DFT results

crystal & space group & system & functional & remark & result \\
\hline
MgRh$_{2}$PtB & P4/mmm & neutral B monovacancy (V$_{\mathrm{B}}$), 30-atom host supercell & r2SCAN & - & near-Fermi-level density of states (DOS, window half-width ≈ 0.4 eV) 0.761 states/eV per atom \\
TiNbV & P4/nmm & - & PET-OMat-S (machine-learned potential) & - & formation energy per atom 0.06 eV per atom \\
HfTaSnSe6 & P3m1 & - & LDA & - & near-Fermi-level density of states (DOS, window half-width ≈ 0.4 eV) 0.269 states/eV per atom \\
Ca$_{2}$Nb$_{2}$O$_{7}$ & Fd$\bar{3}$m & Cr-for-Nb substitution (Cr$_{\mathrm{Nb}}$), substituted fraction x = 1/8 & HSE06 & doubtful: the run may have ended in a false, metastable or unconverged electronic or spin state & energy of substitution 5.39 eV \\
Cd$_{2}$Sn$_{2}$PAs$_{3}$ & C2 & Ga-for-Cd substitution (Ga$_{\mathrm{Cd}}$), substituted fraction x = 1/8 & PBEsol & - & computed electronic gap between occupied and empty levels 0.000 eV \\
Ti$_{3}$Zr$_{2}$C$_{2}$N$_{3}$ & C2/m & - & PBEsol & - & near-Fermi-level density of states (DOS, window half-width ≈ 0.2 eV) 0.325 states/eV per atom \\
RuFeAl$_{2}$ & Fm$\bar{3}$m & (110)-oriented surface, t$_{film}$ = 8.3 Å & MS-PBEl & - & magnetic moment 0.42 μB per atom \\
HfS2Br2 & C2/m & sheet, 1 layer & SCAN+rVV10 & - & computed E$_{g}$^dir 2.153 eV \\
ordered GeS$_{0.5}$Se$_{0.5}$ & P3m1 & Bi-for-Se substitution (Bi$_{\mathrm{Se}}$), substituted fraction x = 1/9 & r²SCAN+rVV10 & - & near-Fermi-level density of states (DOS, window half-width ≈ 0.4 eV) 0.117 states/eV per atom \\
TiV$_{2}$C$_{2}$ & R$\bar{3}$m & - & r2SCAN & - & volume 10.6 Å³/atom \\
Hf5SSe8Te & Cm & sheet, 2 layers & LDA & - & electron affinity 5.30 eV \\
Ni$_{2}$B & I4/mcm & - & v2-sregTM & - & near-Fermi-level density of states (DOS, window half-width ≈ 0.4 eV) 0.649 states/eV per atom \\
SnZnSe$_{2}$ & P6$_{3}$mc & - & SevenNet-l3i5+D3(BJ) (machine-learned potential) & without LO-TO splitting & highest optical phonon frequency at Γ 240 cm^-1 \\
K$_{2}$BaMnV$_{2}$O$_{8}$ & P$\bar{3}$m1 & - & r2SCAN & - & computed max. energy gap near E$_{F}$ 2.228 eV; computed electronic gap between occupied and empty levels 2.228 eV \\
TaMnPt$_{2}$ & I4/mmm & - & PBEsol & - & a-axis length 3.860 Å; unit-cell parameter c 7.894 Å; density 17.68 g cm⁻³; mean distance to the closest neighbouring atom 2.729 Å; smallest interatomic separation 2.729 Å \\
BaSrCu$_{2}$Si$_{2}$ & - & (11$\bar{2}$0)-oriented slab, thickness ≈ 8 Å, La substituted for the outermost Ba & HSEsol+SOC & - & computed E$_{g}$ 0.00 eV \\
Ba$_{5}$SnS$_{6}$ & C2/m & (010)-oriented surface, t$_{film}$ = 6.6 Å & r²SCAN+SOC & - & electron affinity 1.79 eV \\
In4AlP5 & I-4m2 & (100) surface, 8.2 Å film & r2SCAN & - & E$_{surf}$ 0.76 J/m^2 \\
Ti$_{2}$WNi & Fm$\bar{3}$m & Hf-for-Ti substitution (Hf$_{\mathrm{Ti}}$), substituted fraction x = 1/16 & SOGGA & doubtful: it includes the strain energy of another functional's geometry & energy of substitution 0.31 eV \\
Mn2CrCGe & I4/mcm & (100) surface, 7.8 Å film & r2SCAN & - & near-Fermi-level density of states (DOS, window half-width ≈ 0.2 eV) 0.453 states/eV per atom; spin polarization ratio near the Fermi energy -33.40 %; maximum atom-resolved spin moment 3.309 Bohr magnetons \\
HfNb2TiO8 & Pm & - & SOGGA & - & near-Fermi-level density of states (DOS, window half-width ≈ 0.4 eV) 0.236 states/eV per atom \\
CaSc2In9 & P4/mmm & neutral Ca interstitial, 24-atom cell, from the pure elements & r²SCAN+D3(BJ)-ATM & - & defect formation energy 2.16 eV \\
La5Ru2Au & Fmmm & Co substituting for Ru, 1 in 8 & MACE-MPA-0 (machine-learned potential) & - & energy of substitution 0.67 eV \\
WPtNi & I4mm & (110) surface, 3.8 Å film & vdW-DF-C09 & - & workfunction 4.61 eV \\